Calculations on NiV2Te2O10 (P-1) (element: V) with PBEsol+U+V (U and V by linear response) yield a band gap by PBEsol+U+V of 2.79 eV.